Calculated properties

Task: estimate the r²SCAN+D3(BJ) result for Mo2NbS8Ti [P-6m2] (lattice parameters set to ZrNbMo2S8 values).
Answer: density of states within about 0.4 eV of the Fermi level 0.328 states/eV per atom